At the LAK on r2SCAN geometries level, an In atom (bonded to 5 O; to 6 O without the defect; 2.33 Å from the defect) at an O vacancy holding one H (charge +1; as H on metal; the missing O was bonded to 1 In, 1 Ga and 2 Zn; nearest metals Ga at 1.9 Å, In at 2.3 Å, Zn at 2.6 Å, Zn at 3.1 Å and In at 3.6 Å) in non-crystalline InGaZnO4 (remark: such values missed their lab check, which had only other elements; a learned potential made the glass; includes a lasting rearrangement of the glass) shows an indium-115 quadrupolar coupling C_Q of -255 MHz.